| Compound | Space group | Functional | Result |
|---|---|---|---|
| RbCaMn2I8 | P-3 | r2SCAN+U+rVV10 | sizes of spin moments (with spin-orbit coupling, Mn) 4.43 μB; net spin moment (with spin-orbit coupling) 9.10 μB per formula unit |
| Cr2Ti3Sn(PO4)6 | P1, #1 | r2SCAN+U | sizes of spin moments (with spin-orbit coupling, Cr) 3.23 μB |